First-principles data

We ran PET-MAD-S 1.6 (machine-learned potential) on rhombohedral Cd5S2SeTe2 [R-3m] and found that its volume is 24 Å³ per atom.
We ran PBEsol on Rb2CoF4 [I4/mmm] (-2% uniaxial strain along [110]) and found that its volume is 16 Å³ per atom.